Calculations on MnPd₄Zn in P2₁/m, #11 with PBE (remark: not the ground state) yield a DOS near EF (about ±0.4 eV) of 0.435 states/eV per atom, a spin polarisation of the electronic states near the Fermi level of 3.24 % and a largest local spin magnetic moment μ_spin of 3.903 Bohr magnetons.

Calculations on neutral antisite Nb on the Al sublattice (site 1 of 5) in Al₁₀MoNb in P312, #149 (36-atom simulation cell) with r2SCAN yield a DOS near EF (about ±0.4 eV) of 0.293 states/eV per atom.

Calculations on vanadium substituting for Ti in Au₂Ti in I4/mmm, #139 (sublattice concentration 1/9) with r2SCAN yield a DOS near EF (about ±0.4 eV) of 0.518 states/eV per atom, a spin polarisation of the electronic states near the Fermi level of 42.06 %, a total spin moment ms of the cell of 5.612 Bohr magnetons and a largest local spin magnetic moment μ_spin of 2.143 Bohr magnetons.

Calculations on W substituting for Mo in TiMoCN in P3m1 (1 in 9) with PBEsol yield a DOS near EF (about ±0.4 eV) of 0.654 states/eV per atom.

With LDA, we obtain for the neutral Pt self-interstitial in MoPt₄Si₆Zr in Pm, #6 (24-atom simulation cell) a DOS near EF (about ±0.4 eV) of 0.304 states/eV per atom.

Calculations on NbS₄W in P6̄m2, #187 with TPSS yield a DOS near EF (about ±0.4 eV) of 0.358 states/eV per atom.

With LDA, we obtain for Hf3SnS8 in P-3m1 a DOS near EF (about ±0.4 eV) of 0.169 states/eV per atom.

With LDA, we obtain for the neutral H self-interstitial in tetragonal zirconium dihydride (24-atom simulation cell) a DOS near EF (about ±0.4 eV) of 0.264 states/eV per atom.